First-principles data

Compound	Space group	Method	Calculated smallest direct band-gap energy Eg,dir [eV]	Volumetric mass density [g cm⁻³]	Decomposition energy (negative if stable) [meV atom⁻¹]
K3YF6	Fm-3m	HSE06	7.88	2.62	74